Simulation summary

When rock-salt InN (Fm-3m, no. 225) (starting from the Cmcm structure) is calculated with DFT (PBE), the N(E) within ~0.4 eV of E_F is 0.037 states/eV per atom and the energy difference ΔE with respect to the zincblende phase is 208.5 meV per atom.
We ran DFT (PBEsol) on monoclinic C₂Hf₃N₃SiZr₃ (Cm, no. 8) (+1.6% isotropic strain within the (001) plane) and found that its N(E) within ~0.4 eV of E_F is 0.283 states/eV per atom, its E_strained − E_unstrained is 8.257 meV per atom and its avg. in-plane stress (+ = tension) is 6.360 GPa.